GGA-PBEsol predicts that a (010) slab of orthorhombic NbTaAsP in Imm2 (10.2 Å thick layer) has a density of states N(E) averaged over approximately EF ± 0.2 eV of 0.542 states/eV per atom.
PBE0@PBE gives a freestanding sheet of monoclinic Bi₄SSe₃Te₂ in C2/m (1-layer slab) a theoretical Eg of 1.86 eV.
PBE+D3 gives monoclinic ordered CdS₀.₇₅Se₀.₂₅ in Cm a theoretical minimum direct energy gap of 1.098 eV.
GGA-PBE predicts that a (110) slab of tetragonal AgNiMn₂ in P4/mmm (4.1 Å thick layer) has a largest on-site spin moment of 3.760 Bohr magnetons.
r²SCAN predicts that cubic SnTiPbSrO₆ in F4̄3m has a cell volume per atom of 12.8 Å³ per atom.
GGA-PBEsol predicts that tetragonal InYN₂ in P4/mmm has a highest Γ-point phonon frequency of the simulation cell of 463.9 1/cm and an alloy formation enthalpy from the Fm3̄m parent compounds YN and InN of 41.53 meV/atom.
GGA-PBEsol predicts that a neutral silicon monovacancy (VSi) in monoclinic ZnSc₂SiO₆ in P2₁/c (supercell of 40 atoms) (remark: doubtful: the moment doesn't fit the electron count, so bands are partly filled on this k-mesh) has a net spin magnetization integrated over the cell of 0.834 Bohr magnetons and a largest on-site spin moment of 0.117 Bohr magnetons.
GGA-PBE gives a (001) film of PdAl (about 7 Å thick) a density of states N(E) averaged over approximately EF ± 0.2 eV of 0.318 states/eV per atom.
r2SCAN+rVV10 predicts that a sheet of Hf2N2ClBr in R3m (1 layer) (remark: doubtful) has an ionization potential of 6.65 eV.
Measurements on SbBr3 (alpha, P212121) find a density of 4.36 g/cm³ (calculated from X-ray cell). PBE+D3(BJ) predicts that monoclinic SbBr₃ in C2/m has a unit-cell parameter a of 6.992 Å, a b of 12.12 Å, a cell length c of 6.821 Å, a mass per unit volume of 4.412 g/cm^3, a mean nearest-neighbour distance of 2.828 Å and a β (conventional cell) of 109.7 °.
GGA-PBE predicts that a (001) slab of monoclinic Ga₄Ni₃ in C2/m (13.9 Å thick layer) has a surface energy per unit area of 1.07 J/m2.
PW91 gives cubic ZnGeFe₄O₈ in F4̄3m a density of states N(E) averaged over approximately EF ± 0.4 eV of 0.398 states/eV per atom, a spin polarization ratio near the Fermi energy of -86.04 % and a largest on-site spin moment of 3.839 Bohr magnetons.
GGA-PBE predicts that a neutral yttrium monovacancy (VY) in rhombohedral InSc₂YN₄ in R3m (supercell of 32 atoms) has a mean outward displacement of first-shell atoms from the defect site of 0.135 Å and a maximum change in position of a host atom of 0.157 Å.
MACE-MPA-0+D3(BJ) (machine-learned potential) predicts that a freestanding sheet of orthorhombic ordered W₀.₅Mo₀.₅S₂ in Pmmn (thickness of 2 layers) has an energy of cleavage of 0.51 J/m2.
GGA-PBEsol predicts that tetragonal TiN in I4/mmm has a ρλ along the c-axis of 6.023 10⁻¹⁶ Ω m².
GGA-PBEsol predicts that Bi substituting for Te (site 1 of 3) in a sheet of Sb4S3Te3 (1 in 6) has a unit-cell parameter a of 3.952 Å, a b of 6.845 Å, a vertical height h between the lowest and highest atoms of 7.914 Å, a mean dopant–neighbour distance over the 6 closest atoms of 3.195 Å and an areal strain based on area per atom of -4.044 %.